Simulation summary

a-InGaZnO4 obtained at a quenching rate of 3 K ps⁻¹, O atom (bonded to 2 In and 1 Ga; 3.35 Å from the defect) at an O vacancy holding one H (charge -1; as H on metal; the missing O was bonded to 2 Ga and 1 Zn; nearest metals Zn at 1.4 Å, Ga at 1.4 Å, Ga at 2.0 Å, Zn at 3.4 Å and Zn at 3.7 Å)
functional: r2SCAN
remark: not checked against measurements; a learned potential made the glass; it may ionize in a larger cell; metals trap two of the electrons, and in HSE06 such forms are almost never as stable as charge +1; without the cell's charged background, about 0.2 eV higher per unit of positive charge; with the core hole its sign may differ
initial-state O 1s binding-energy shift (relative to its element's mean in the defect-free film): -0.08 eV
initial-state O 1s binding-energy shift (relative to the same atom without the defect): 0.05 eV